Simulation summary

According to derived from G₀W₀@r²SCAN, MgGe2Se2 [P-3m1] (start: r²SCAN) has a theoretical mismatch between the G0W0 gap and 1.7 eV of 1.00 eV.

At the PBEsol level, TiReAl [I4mm] shows a volume of 15 Å³ per atom.

According to a calculation of effective masses (r²SCAN on HSE06's structure, without spin-orbit coupling), Mg3N2 [P-3m1] has a mean hole mass in r2SCAN of 0.79 mₑ, a density-of-states mass of the electrons of 0.21 mₑ, an electron mass in the lightest direction of 0.18 mₑ, an electron mass in the heaviest direction of 0.24 mₑ, an electrons' distance to the next band at their edge of 3.40 eV and a density-of-states mass of the holes of 1.88 mₑ.

At the r²SCAN+rVV10 level, NaCdBi [Pnma] shows a net moment of 0.0 μB per atom.

According to r²SCAN+rVV10, RuPdP4 [P2_1] (remark: without LO-TO splitting) has a top optical phonon of 491 cm⁻¹.

According to HSE06, γ-SnF2 [P41212] has a theoretical band gap of 4.2 eV.

At the r²SCAN, from the optical spectrum level, CaAlSi [P-6m2] shows a plasma energy of the free electrons of 3.46 eV.

At the Boltzmann equation in r²SCAN+rVV10 level, Cs2Ni3S4 [P6_3/mmc] shows a mean lattice thermal conductivity in r2SCAN with dispersion forces at 300 K of 3.16 W/(m K), a lattice thermal conductivity in its worst direction at 300 K by the Boltzmann equation in r2SCAN of 0.75 W/(m K), a share of the lattice thermal conductivity that is tunnelling between modes at 300 K by the Boltzmann equation in r2SCAN of 3 %, a mean width of the phonons, as a share of their frequency, at 300 K by the Boltzmann equation in r2SCAN of 1.2 % and a ratio of the best direction's lattice thermal conductivity to the worst's at 300 K by the Boltzmann equation in r2SCAN of 5.79.

At the r²SCAN, for the best-conducting or the mean polarisation level, BaCu4As2 [R-3m] (remark: above a zero of ε1 at 0.76 eV that is too damped to count) shows an energy of the lowest plasmon for the best-conducting or the mean polarisation of 12.84 eV.

At the the Bethe-Salpeter equation (on r²SCAN's bands) level, RbAs2F7 [C2] (gap: G0W0) shows a binding energy of the lowest singlet exciton by the Bethe-Salpeter equation of 2.113 eV, a height of the first bright exciton above the lowest singlet of 0.000 meV, a separation of the lowest singlet from the first that isn't dark of 0.000 meV, a total oscillator strength of the first bright exciton of 1.80 per nm³, a best-polarised oscillator strength of the first bright exciton of 5.4 per nm³ and a height of the lowest singlet exciton above the lowest triplet of 1549.4 meV.

According to r²SCAN, AuSb8 [P-3m1] has an energy of formation of 0.0 eV per atom.

At the r²SCAN level, LiZn12 [I4/mmm] shows a density of 6.75 g/cm³, an energy above competing phases of 36 meV/atom, a cohesive energy of 1.51 eV/atom and a states at Fermi level of 0.34 per eV per atom.